the aqueous cleavage of the Si-C bond of Si(OH)3-CH2NH2 (a cluster model of a low-k film, as made or after a plasma) by F⁻, 3 further explicit waters, etchant at 1 mol/L, associative path; ωB97M-V/C-PCM//B3LYP-D4 (remark: this method missed its lab check); Gibbs energy barrier at 25 °C (largest rise from the reactants or any minimum reached first): 106.3 kJ/mol; log10 of the Eyring rate per bond in s⁻¹ (25 °C, 1 mol/L of etchant): -5.8
gas-phase ion-pair formation e⁻ + GaMe2(OSiMe3) → GaMe(OSiMe3)⁺ + CH3⁻ + e⁻; r2SCAN-D4//ωB97X-D3(BJ) (remark: not checked against measurements); thermochemical threshold energy at 0 K: 9.44 eV
Ru(0001) (clean surface), isopropanol adsorbed, 1.01 nm² supercell, gas pressure 10 Pa; transition-state theory on r2SCAN+rVV10; log10 of the equilibrium fractional coverage by the intact molecule, ignoring reactions (250 °C): -2.3
Gd-Nb co-doped m-Hf<sub>0.5</sub>Zr<sub>0.5</sub>O<sub>2</sub> (P21/c), 12.5 cat% Gd and 12.5 cat% Nb, σ = 0, single SQS configuration, Hf<sub>12</sub>Zr<sub>12</sub>Gd<sub>4</sub>Nb<sub>4</sub>O<sub>64</sub>; r2SCAN (remark: not checked against measurements); mean optical permittivity: 4.85
pair of neutral Sc and In atoms in vacuum, lowest-energy state found, with respect to the isolated atoms; scalar-relativistic CCSD(T) (remark: not checked against measurements); interaction energy (0.7 Å apart): 585.8 eV; interaction energy (0.8 Å apart): 355.4 eV; interaction energy (0.9 Å apart): 227.2 eV; interaction energy (1 Å apart): 150.8 eV; interaction energy (1.1 Å apart): 102.3 eV; interaction energy (1.2 Å apart): 70.23 eV
F on O's site in amorphous InGaZnO4 (cooled at 270 K/ps), at an O site originally bonded to Ga at 1.88 Å, In at 2.08 Å, Zn at 2.28 Å, In at 2.36 Å; HSE06 (remark: a learned potential made the glass; not checked against measurements; one site in one model); reaction energy of filling the O vacancy (negative if favourable) (from ½F2, charge 0 when empty and +1 when filled, Fermi level at the conduction band minimum): -3.79 eV; reaction energy of filling the O vacancy (negative if favourable) (from ½F2, charge +2 when empty and +1 when filled, Fermi level at the conduction band minimum): -4.33 eV
an isolated pair of neutral Na and Mg atoms, lowest electronic state found, the interaction energy over the bare nuclei's repulsion; scalar-relativistic r2SCAN (remark: not checked against measurements); screening function (0.8 Å apart): 0.0397; screening function (0.9 Å apart): 0.0273; screening function (1 Å apart): 0.0190; screening function (1.1 Å apart): 0.0137; screening function (1.2 Å apart): 0.0102; screening function (1.3 Å apart): 0.00787
a-HfO<sub>2</sub> with an OH site density of 6.7 sites/nm², reaction [C5H9O2]* + Hf(NMe2)4 → NMe2* + [C5H9O2]Hf(NMe2)3* (Hf(NMe2)4 = tetrakis(dimethylamido)hafnium) at a full inhibitor layer of pivalic acid (bound by tBuCOOH + OH* → C5H9O2* + H2O; 3.3 per nm²), less one molecule per cell,, lateral cell area: 1.19 nm²; HSE06-D3(BJ)//r2SCAN+rVV10 (remark: not checked against measurements; from a constrained structure, not a true saddle; one patch of a glass that a learned potential made); transition-state energy (relative to the separated reactants): -0.27 eV; activation barrier (from the adsorbed state): 0.86 eV
the gas-phase reaction Si(CH3)3(OCH(CH2N(CH3)2)(CH3)) → CH3N(CH3)CH2C(CH3)O + SiH(CH3)3; RPBE//PBE0-D3(BJ) (remark: not checked against measurements); reaction enthalpy at 298 K: 90.8 kJ/mol
gas-phase ligand exchange between HfCl<sub>4</sub> and Al(CH<sub>3</sub>)<sub>3</sub> to form Hf(CH<sub>3</sub>)Cl<sub>3</sub> and Al(CH<sub>3</sub>)<sub>2</sub>Cl; collision-limit rate theory on PBE0-D3(BJ)//ωB97X-D3(BJ) (remark: not checked against measurements; no saddle was found, and the real rate may be far lower); log10 of an upper bound on the rate constant in cm³ molecule⁻¹ s⁻¹ (100 °C, high-pressure limit): -10.2; log10 of an upper bound on the rate constant in cm³ molecule⁻¹ s⁻¹ (200 °C, high-pressure limit): -9.9; log10 of an upper bound on the rate constant in cm³ molecule⁻¹ s⁻¹ (300 °C, high-pressure limit): -9.7; log10 of an upper bound on the rate constant in cm³ molecule⁻¹ s⁻¹ (400 °C, high-pressure limit): -9.6
OH surface species on an WSi<sub>2</sub>(112) slab (tetragonal, Si-terminated); rev-vdW-DF2; net Bader charge on the adsorbate: -0.81 e; work function change on adsorption (one adsorbate per 1.24 nm²): -0.05 eV; highest harmonic wavenumber of the adsorbate: 3677 cm-1
aqueous conversion of [In(C3H4N2)(OH)(H2O)4]²⁺ (octahedral, singlet, ligand bound by 1 ring N, protonated at ring N) to [In(C3H4N2)(OH)(H2O)5]²⁺ (pentagonal bipyramidal, singlet, ligand bound by 1 ring N, protonated at ring N), balanced by liquid water; ligand, in any protonation state: imidazole; r2SCAN-D4/SMD//B3LYP-D4 with no outer waters (remark: not checked against measurements); standard Gibbs energy change at 25 °C: 13.0 kJ/mol
gas-phase reaction Hdmap → CH3C(CH2)OH + HN(CH3)2, Hdmap: 1-dimethylamino-2-propanol; CCSD(T)//PBE0-D3(BJ) (remark: not checked against measurements); reaction enthalpy at 298 K: 65.8 kJ/mol
cubic Pt<sub>3</sub>Al [#221], r²SCAN geometry; HSE06 + Boltzmann transport with a constant mean free path (remark: not checked against measurements; the lattice has imaginary phonons at 295 K in one or more functionals); transverse orbital magnetoresistance Δρ/ρ (averaged over three axes, with field times mean free path at 100 T nm): 0.60 %; transverse orbital magnetoresistance Δρ/ρ (averaged over three axes, with field times mean free path at 1000 T nm): 29 %; longitudinal orbital magnetoresistance Δρ/ρ (averaged over three axes, with field times mean free path at 100 T nm): 0.42 %; longitudinal orbital magnetoresistance Δρ/ρ (averaged over three axes, with field times mean free path at 1000 T nm): 21 %
perovskite-type BaTiO<sub>3</sub>, (001) thin film with in-plane lattice fixed to that of SrRuO<sub>3</sub>, P4mm structure, pseudocubic frame with a ≤ b; PBEsol (remark: the same calculation in r2SCAN+rVV10 missed its lab check; the cell is polar, so this may be a frozen ferroelectric's response; r2SCAN+rVV10 missed a lab check of how strain shifts anatase's soft mode); soft-mode frequency along a: 123 cm-1; soft-mode frequency along b: 123 cm-1; soft-mode frequency along c: 164 cm-1; soft-mode share of the ionic permittivity along a: 0.98; soft-mode share of the ionic permittivity along b: 0.98; soft-mode share of the ionic permittivity along c: 0.45
W(110) (clean surface), reaction Mo(NtBu)2(NMe2)2 → Mo(NtBu)2(NMe2)* + NMe2* (Mo(NtBu)2(NMe2)2 = bis(tert-butylimido)bis(dimethylamido)molybdenum), lateral cell area: 1.48 nm²; RPBE//r2SCAN+rVV10 (remark: not checked against measurements); reaction energy (from the separated reactants to the adsorbed products): -1.51 eV
FSG (SiOF) with 7 at.% F (modeled as Si<sub>36</sub>F<sub>8</sub>O<sub>68</sub>), one Xe atom, bottleneck in one glass cell, ring composition 11 Si + 11 O, center-to-nearest-atom distance 1.55 Å in the unperturbed host, shortest contact r(Xe···F) = 2.80 Å; PBE0-D3(BJ) on r2SCAN+rVV10 geometries (remark: not checked against measurements; the glass is a bond-switching model); barrier to permeation (highest point of the easiest path through the glass, relative to the free gas): 2.11 eV; barrier to diffusion (highest point of the easiest path through the glass, relative to the lowest site): 2.39 eV
β-Ga2O3 [C2/m], Cu on Ga's site, in its lowest form at each charge; r2SCAN (remark: one charge would lose its carrier to a band; not checked against measurements); transition level above valence band (+1/0): -0.13 eV; pressure coefficient of the transition level's height above the valence band (+1/0): -1 meV/GPa; pressure coefficient of the transition level's depth below the conduction band (+1/0): 46 meV/GPa
Pt(111) (clean surface), reaction MoOF4 → MoOF3* + F*, lateral cell area: 1.07 nm²; rev-vdW-DF2//r2SCAN+rVV10 (remark: r2SCAN+rVV10 missed its lab check on barriers; its electronic state is in doubt); activation barrier (from the adsorbed state): 0.92 eV; transition-state energy (relative to the separated reactants): 0.54 eV
methyl-functionalized amorphous SiO<sub>2</sub> (model of SiOCH) with 2.8 Si-CH<sub>3</sub>/nm² and 1.4 OH/nm², reaction [C5H7O2]* + MoO2Cl2 → Cl* + [C5H7O2]MoO2Cl* at a full inhibitor layer of acetylacetone (enol) (bound by Hacac + OH* → C5H7O2* + H2O; 0.7 per nm²), lateral cell area: 1.45 nm²; HSE06-D3(BJ)//r2SCAN+rVV10 (remark: not checked against measurements; from a constrained structure, not a true saddle; one patch of a glass that a learned potential made; the slab may have a lower form); transition-state energy (relative to the separated reactants): 1.56 eV; activation barrier (from the adsorbed state): 2.23 eV
F-covered Re(0001) (1.0 F atoms per nm² on the terrace), etch step *ReF3 + *F → ReF4(g) (the Re is an adatom, and takes F from the terrace), lateral cell area of 1.05 nm²; r2SCAN+rVV10 (remark: not checked against measurements; a higher saddle may lie on the way); activation barrier: 0.90 eV; reverse barrier (from the adsorbed products): 0.38 eV
diamond cubic Si, Fe-Zn pair (Fe<sub>i</sub>–Zn<sub>Si</sub>), charge 0, spin 2, about Cs symmetry, nucleus: Si with 4 Si at 2.34 to 2.41 Å and 1 Fe at 2.48 Å, 2.48 Å from the atom with the most spin, mean of 2 alike; r2SCAN on HSE06 geometries (remark: the isotropic part lacks core polarization); isotropic ²⁹Si hyperfine coupling a: 0.88 MHz; axial ²⁹Si hyperfine coupling b (A∥ = a + 2b): 1.16 MHz
ionizing collision of an electron with a free HfH<sub>2</sub>F<sub>2</sub> molecule producing HfH<sub>2</sub>F + F⁺ + 2e; CCSD(T)//ωB97X-D3(BJ) (remark: not checked against measurements; a structure keeps a stray imaginary mode); thermochemical threshold energy at 0 K: 24.60 eV
homogeneous gas-phase silylation step RuCl₄ + Si₂H₆ → Ru(SiH₃)Cl₃ + SiH₃Cl; ωB97X-D3(BJ); Si-Si distance (reacting bond in the second reactant): 2.33 Å; Si-Si Mayer bond order (reacting bond in the second reactant): 0.95; Hirshfeld charge on the Si at the reaction site in the second reactant: 0.2 e